First-principles data

When SnRuLa3 [Pm-3m, no. 221] (at p = 4 GPa) is calculated with DFT-HSE06, the density of states within about 0.2 eV of the Fermi level is 0.372 states/eV per atom.